Computed values

The band of the twist of NH2 bonded to Al and N (mixed with the rock of NH2 bonded to Al and N; one mode per cell) at the reacting site after the step N2H4(g) → N2H3* + H* (at two bonded surface atoms (bare Al and bare N)) on clean AlN(10-10) (1.2 nm² cell) was studied in GGA-PBEsol (remark: not checked against measurements; the product may have lower forms), where its out-of-plane IR intensity per cell equals 0.1 km/mol.
Interstitial Ag in beta-Ga2O3 [C2/m] (with the pure elements as reservoirs) was studied in HSE (remark: a lower state may be missing; not checked against measurements), where its formation energy for E_F in the middle of the band gap equals 3.72 eV, its favoured charge state with the Fermi energy at the middle of the band gap equals 1 e, its energy of formation for net charge +3 with the electron chemical potential at the VBM equals -0.03 eV, its energy of formation for net charge +2 with the electron chemical potential at the VBM equals 0.61 eV and its energy of formation for net charge +1 with the electron chemical potential at the VBM equals 1.61 eV.
Within PBEsol on r2SCAN+rVV10 geometries, Zr-substituted perovskite CaTiO3 (1 Zr on Ti sites per 8 formula units) (stress-free, space group P1, pseudocubic axes a ≤ b ≤ c) (remark: this method missed its lab check) is found to have an optical relative permittivity parallel to a of 5.91, a high-frequency dielectric constant along b of 5.92 and a high-frequency dielectric constant along c of 5.88.
Within r2SCAN+rVV10//rev-vdW-DF2, the formation of cyclo[CH(Si)CHCHCHCH]* and I* from cyclo[CH(SiI)CHCHCHCH]* on the Si termination of tetragonal MoSi2(112) (remark: the same calculation in rev-vdW-DF2 missed its lab check; close to its periodic image, so may depend on the cell's size; the saddle is mainly another motion than the bond's breaking) is found to have an activation energy from the adsorbed reactant of 0.69 eV.
Within PBE0-D3(BJ)//ωB97X-D3(BJ), gaseous Hf(NH3) (name: amminehafnium) (remark: the singlet is spin-contaminated, so the true gap is probably about twice this) is found to have a S–T gap E_singlet − E_triplet (without ZPVE) of 0.29 eV.
WF6 adsorbed on the clean InP(110) surface (coverage 0.68 per nm², intact) was studied in HSE06-D3//r2SCAN+rVV10 (remark: the same calculation in r2SCAN+rVV10 missed its lab check), where its E_ads (negative for stable adsorption) equals -0.86 eV.
Within DD-PBE0 on HSE06 geometries, Si on Al's site next to a vacancy of Al in α-Al2O3 [R-3c] (charge +1, spin 3/2, about C3 symmetry, nucleus: Al with 6 O at 1.80 to 2.07 Å, 1.94 Å from the atom with the most spin, mean of 3 alike) (remark: the ground state is unsure; the isotropic part lacks core polarization) is found to have an isotropic hyperfine parameter a for ²⁷Al of -5.55 MHz and an axial part b of the aluminum-27 hyperfine interaction (A∥ = A_iso + 2b) of 0.49 MHz.
A Zn atom (neighbours O at 1.92, 1.98 and 2.00 Å; H at 1.70 Å; nearest metal Zn at 2.82 Å; 1.7 Å from the defect) at interstitial H (charge -1; as H on metal; nearest metals Zn at 1.7 Å, In at 1.8 Å, Ga at 2.5 Å, Zn at 3.3 Å and Zn at 3.3 Å) in melt-quenched amorphous InGaZnO4 (quench rate 270 K/ps) was studied in r2SCAN ΔSCF (remark: not checked against measurements; a learned potential made the glass; usually not the lowest form at this charge; without the cell's charged background, about 0.2 eV higher per unit of positive charge), where its zinc 2p core-level binding energy minus its mean value in the film without defects equals 0.24 eV.
Within r2SCAN ΔSCF on r2SCAN+rVV10 geometries, an N atom (in N2; bonded to N, and to Ti of the surface) of reacted N2O (split into N2 (on Ti) and O (on Ti)) on bare TiN(100) (coverage 0.86 per nm²) (remark: not checked against measurements; other products may be lower) is found to have a core-level N 1s binding-energy shift (relative to N bonded to N and O in gaseous N2O, after adding the adsorbate-free surface's work function) of -9.49 eV, an initial-state part of the N 1s shift (relative to N bonded to N and O in gaseous N2O, after adding the adsorbate-free surface's work function) of -3.99 eV and a final-state (screening) part of the N 1s shift (relative to N bonded to N and O in gaseous N2O, after adding the adsorbate-free surface's work function) of -5.50 eV.
Within r²SCAN, Al-for-W substitution in amorphous W50Si20N30 (mean over sites) (remark: not checked against measurements; a learned potential made the glass; other atoms move most in some hops; sites were chosen for an easy hop of the host's atom) is found to have a hopping barrier to a neighbouring vacant W site of 0.85 eV.
Within optB88-vdW//rev-vdW-DF2, the reaction CH3N(CH)CH3* → CH3N(C)CH3* + H* on W(110) (remark: not checked against measurements) is found to have a ΔE of reaction with adsorbates at infinite separation of -0.57 eV.
Within r2SCAN (VASP), Se_Au at the (111) intrinsic stacking fault in gold (Au) [Fm-3m] is found to have a Bader charge of Se at the site nearest the fault plane of -0.1 e, a closest selenium–gold contact at the position nearest the plane of the fault of 2.859 angstrom, a distance of the Se atom from its nominal position when occupying the site nearest the fault plane of 0.17 angstrom, a Bader charge on Se in the bulk-like region far from the fault of -0.1 e, a distance from Se to its nearest Au neighbor in the bulk-like region far from the fault of 2.942 angstrom and a distance of the Se atom from its ideal site in the bulk-like region far from the fault of 0.00 angstrom.
Within PBEsol ΔSCF on r2SCAN+rVV10 geometries, a C atom (in C6H18N3Sn; bonded to 3 H and N; one of 6 alike) of reacted Sn(NMe2)4 (split into C6H18N3Sn (on Rh) and C2H6N (on Rh)) on clean Rh(111) (coverage 1.01 per nm²) (remark: not checked against measurements; other products may be lower) is found to have a C 1s BE shift vs. C bonded to 3 H and N in Sn(NMe2)4(g) (WF of adsorbate-free surface added) of -0.59 eV.
Within PBEsol + Boltzmann transport with electron-phonon scattering, L12 scandium trialuminide (remark: the same calculation in r2SCAN missed its lab check) is found to have a phonon contribution to the electrical resistivity at 295 K of 6.19 μΩ cm and a λ_mfp at 295 K, from ρλ/ρ_e-ph of 21.1 nm.
Within ωB97M-V//ωB97X-D3(BJ), H⁺ fragment ion production via e⁻ + PH2I → PHI + H⁺ + 2e⁻ in the gas phase (remark: not checked against measurements) is found to have a thermochemical threshold at 0 K of 16.74 eV.
The (Ge_Si–v_Si) defect complex in diamond cubic elemental silicon (in its lowest form at each charge) was studied in DD-r2SCAN (remark: the spin is unsure), where its E(0/−) - E_VBM equals 0.77 eV, its pressure coefficient of ε(0/-1) − E_V equals 7 meV/GPa and its pressure coefficient of E_C − ε(0/-1) equals -24 meV/GPa.
Within HSE06 band edges on the r2SCAN+rVV10 line-up, a PbTiO3(001) thin-film capacitor (polar tetragonal P4mm phase) with Ni-terminated NiAl(001) electrodes at zero bias (short circuit) (17 cation planes thick, ending in TiO2, CsCl-type NiAl strained to fit the film, abrupt single-domain model) (remark: this method missed its lab check; carriers spilled into the film in r2SCAN+rVV10, so barriers and fields reflect a pinned band edge, not the interface) is found to have an E_C − E_F at the interface that the polarisation points away from of 1.16 eV, an n-type SBH (polarization into the interface) of 0.03 eV, a hole barrier Φ_h at the interface with negative bound polarization charge of 1.72 eV and an E_F − E_V at the interface that the polarisation points towards of 2.85 eV.
Within ωB97M-V//r2SCAN+rVV10, the reaction [CH3O3S]* + HfCp(NMe2)3 → NMe2* + [CH3O3S]Hf(C5H5)(NMe2)2 (HfCp(NMe2)3 = (cyclopentadienyl)tris(dimethylamido)hafnium) at a full inhibitor layer of methanesulfonic acid (bound by MeSO3H + OH* → CH3SO3* + H2O; 3.4 per nm²), less one molecule per cell, on amorphous SiO2 surface with an OH density of 4.1 nm⁻² (1.45 nm² cell) (remark: not checked against measurements; one patch of a glass that a learned potential made; the slab has a lower form) is found to have an apparent activation energy relative to the separated reactants of -0.42 eV, an activation energy from the adsorbed state of 0.40 eV, a reaction energy to the adsorbed products, relative to the separated reactants of -1.49 eV and a reaction energy between isolated reactants and isolated products of -0.77 eV.
An O atom (bonded to 2 Si at 1.61 to 1.63 Å with an angle of 121°; 5.8 Å into the amorphous SiO2 from the interface) in a stack of amorphous Y2O3 on amorphous SiO2 was studied in HSE06 ΔSCF (remark: atoms' shifts narrowly missed their lab check; one small model of the interface; includes this model's interface dipole), where its E_B − ⟨E_B⟩ for O 1s (average taken inside the amorphous Y2O3) equals 3.31 eV.
Within r2SCAN ΔSCF on r2SCAN+rVV10 geometries, a surface Co atom (bonded to 9 Co, and to C and S of the adsorbate; 0.3 Å above the adsorbate-free surface's top heavy atom) beside reacted thiophene (rearranged) on clean Co(0001) (coverage 1.19 per nm²) (remark: its lab check passed, but had no case like this; other products may be lower; about the mean of a spin-split line) is found to have a Co 2p3/2 relative binding energy (substrate line set to zero) of -0.04 eV, an initial-state Co 2p3/2 chemical shift referenced to the substrate signal of -0.22 eV and a final-state relaxation term in BE(Co 2p3/2) − BE(substrate Co 2p3/2) of 0.18 eV.
Y in place of Hf paired with a vacancy of O at the 180° domain wall on (100) in polar orthorhombic (Pca21) HfO2 (with the tetragonal pattern reversed and the polar layers in register, charge +1, defect at (0, 0, 0) and (0.25, -0.25, 0.25) of the non-polar parent's cell, 3-fold O site, one defect per 51 Å² of wall) was studied in HSE06 on r2SCAN+rVV10 geometries (remark: not checked against measurements; the defect changes its form as the wall passes; a layer can be half reversed, so the wall's places are only nominal; the wall slides freely from some places; the wall is held partway through a step, so it depends on the defects' spacing; uncorrected for its images' field, which can attract the wall), where its binding energy between defect and domain wall, E_b > 0 for attraction equals 1.472 eV.
Within r²SCAN, an In atom (with a share of the trapped electrons; neighbours O at 2.11, 2.18, 2.34 and 2.39 Å; nearest metal Ga at 2.70 Å; 2.01 Å from the defect) at an O vacancy (charge 0; the missing O was bonded to 3 In and 1 Ga; nearest metals Ga at 1.8 Å, In at 2.0 Å, In at 2.4 Å, In at 2.5 Å and Ga at 3.5 Å) in amorphous mixed oxide of indium, gallium and zinc in the atomic proportions 2:1:2 (remark: such values missed their lab check, which had only other elements; a learned potential made the glass) is found to have a QCC C_Q for In-115 of -304 MHz and an EFG tensor asymmetry of 0.23.
Within HSE06 on r2SCAN geometries, an O atom (neighbours Zn at 1.95 Å (which has 4 O), Zn at 2.06 Å (4 O), In at 2.14 Å (4 O), In at 2.24 Å (6 O); 2.94 Å from the defect) at an O vacancy (charge +1; the missing O was bonded to 2 In and 1 Ga; nearest metals Ga at 1.6 Å, In at 2.0 Å, Zn at 3.2 Å, Zn at 3.3 Å and In at 3.3 Å) in amorphous mixed oxide of indium, gallium and zinc in the atomic proportions 5:1:6 (remark: not checked against measurements; a learned potential made the glass; this form is never the stable one in HSE06) is found to have a Fermi contact coupling A_iso of ¹⁷O of -22.4 MHz, a smallest-magnitude principal value of the ¹⁷O hyperfine tensor of -11.6 MHz, a principal ¹⁷O HFCC (middle in magnitude) of -11.8 MHz and a principal ¹⁷O HFCC (largest in magnitude) of -43.9 MHz.
Within harmonic transition-state theory on optB88-vdW//rev-vdW-DF2, formation of cyclo[C(CH2CH3)CH2CH2CH2CHCH]* and H* from cyclo[C(CH2CH3)CH2CH2CH2CH2CH]* on the Mo(111) facet (remark: the same calculation in rev-vdW-DF2 missed its lab check on barriers) is found to have a log10(k_1/s⁻¹), forward step, T = 200 °C of 11.8, a log10(k_1/s⁻¹), forward step, T = 300 °C of 12.0, a log10(k_1/s⁻¹), forward step, T = 400 °C of 12.1, a log10 of the site-normalized backward rate constant in s⁻¹ at unit coverages, 300 °C of 6.5 and a log10 of the reaction probability per gas-surface collision at 300 °C of 0.0.
Within ωB97X-D3(BJ), gaseous AsH2I⁻ (doublet, anion of: iodoarsine) is found to have a zero point energy (ZPE) of 0.385 eV.
A B_C center in 4H-carborundum (on the 2a site with 4 Si neighbours at a mean 1.89 Å) was studied in HSE (remark: a charge may not be stable; the host's gap may be too narrow; not checked against measurements), where its E(+/0) - E_VBM equals 0.15 eV, its E_CBM - E(+/0) equals 2.99 eV, its E(0/−) - E_VBM equals 0.60 eV and its E_CBM - E(0/−) equals 2.54 eV. Measurements on SiC (4H, P63mc) find a defect level above the valence band of 300 meV, or 0.3 eV (for B, acceptor, shallowest level) and a defect level above the valence band of 285 meV, or 0.285 eV (for B, 300 K, acceptor).
a freestanding Hf0.5Zr0.5O2 membrane with (011) faces and 8 cation layers, derived from the monoclinic P21/c polymorph (Hf and Zr in alternate planes, with 1 H2O taken up on each face per 38 Å² cell) was studied in r2SCAN+rVV10 (remark: not checked against measurements; sensitive to the arrangement of H), where its vacuum-level difference ΔE_vac between the two sides (absolute value) equals 0.01 eV and its ΔIP vs. bare film (bulk VBM reference, mean of both surfaces) equals -0.14 eV.
a free-standing (001) film of 6 cation layers cut from monoclinic (P21/c) ZrO2 (with 2 NH3 taken up on each face per 27 Å² cell) was studied in r2SCAN+rVV10 (remark: not checked against measurements), where its E_surf (mean of both faces, relative to the crystal and free NH3 at 0 K) equals 0.4 J/m2, its E − E_ref (ref.: bulk monoclinic P21/c with isolated NH3 at 0 K) equals 116.8 meV per cation and its adsorption energy per NH3 relative to the bare film (negative if favorable) equals -1.179 eV.
a shorted capacitor of polar (Pca21) Hf0.5Zr0.5O2 (001) between Re(0001) electrodes (8 cation planes thick, ordered alloy, hcp Re strained to fit the film, abrupt single-domain model, polarization counted from cubic fluorite) was studied in LDA on r2SCAN+rVV10 geometries (remark: the same calculation in HSE06 missed its lab check; the electrode is strained by up to 5.5%), where its E_C − E_F at the interface that the polarisation points away from equals 1.39 eV, its n-type SBH (polarization into the interface) equals 1.90 eV, its hole barrier Φ_h at the interface with negative bound polarization charge equals 2.63 eV and its E_F − E_V at the interface that the polarisation points towards equals 2.12 eV.
Zr(NEtMe)4 adsorbed on bare cubic TaN(100), distorted (coverage 0.65 per nm², intact) was studied in r2SCAN+rVV10 (remark: the thin slab distorts; the surface is metastable, as it has a lower form), where its adsorbate net charge from Bader analysis equals -0.30 e and its change in work function on adsorption (ΔΦ) equals -0.91 eV.
the loss of one N(CH3)2 ligand from Al(N(CH3)2)3I* to form Al(N(CH3)2)2I* + N(CH3)2* on the Al-terminated Al3Ti(110) facet was studied in harmonic transition-state theory on r2SCAN+rVV10//rev-vdW-DF2 (remark: the same calculation in rev-vdW-DF2 missed its lab check on barriers), where its log10(k_1/s⁻¹), forward step, T = 200 °C equals 8.8, its log10(k_1/s⁻¹), forward step, T = 300 °C equals 9.5, its log10(k_1/s⁻¹), forward step, T = 400 °C equals 10.1 and its log10 of the site-normalized backward rate constant in s⁻¹ at unit coverages, 300 °C equals -1.1.
Within optB88-vdW//r2SCAN+rVV10, tetrakis(dimethylamido)hafnium adsorbed on a full inhibitor layer of (dimethylamino)trimethylsilane (bound by SiMe3(NMe2) + H* → SiC3H9* + C2H7N; 2.5 per nm²), less one molecule per cell, on amorphous HfO2 with 6.7 OH per nm² (1.19 nm² cell) (remark: not checked against measurements; one patch of a glass that a learned potential made) is found to have a non-dissociative adsorption energy (negative if bound) of -1.33 eV.